Q: What does hybrid DFT (HSE06) give for Ga3Al3As2Sb4 (Pm)?
A: The computed largest spacing between adjacent energy levels near the Fermi level is 0.935 eV and the computed energy gap between occupied and unoccupied states is 0.935 eV.